Calculated properties

With HSE06+D3(BJ), we obtain for an O vacancy near the interface of amorphous Al2O3 on monolayer MoS2 (3.8 Å into the amorphous Al2O3 from interface 2, at a site bonded to 3 Al) (remark: one site in one model; this method missed its lab check) an isotropic 27Al hyperfine parameter at the most spin-polarized atom in charge state +1 of 842.9 MHz.